Computed values

At the r²SCAN+rVV10 level, the reaction Si(OEt)4 → Si(OEt)3* + OEt* (dissociative adsorption) on TiN(100) surface without adsorbates (cell cross-section 1.16 nm² parallel to the surface) (remark: crowded by its periodic images) shows a qB(reacting Ti, TS) of 1.92 e, a qB(reacting N, TS) of -2.15 e, a qB(reacting Si, TS) of 3.27 e and a qB(reacting O, TS) of -1.20 e. At the r²SCAN+rVV10 level, the etch step COF2(g) → COF (on 1 O and 1 Ti) + F (on 1 Ti) (COF2 breaking its C-F bond) on pristine (001) facet of anatase TiO2 (simulation cell with a 1.28 nm² cross-section parallel to the surface) (remark: the saddle covers only a later part of the step; the surface is metastable, as it has a lower form) shows a Bader atomic charge of the reacting titanium atom in the transition-state structure of 2.35 e, a Bader atomic charge of the reacting oxygen atom in the transition-state structure of -1.26 e, a Bader atomic charge of the reacting carbon atom in the transition-state structure of 2.35 e and a Bader atomic charge of the reacting fluorine atom in the transition-state structure of -0.63 e.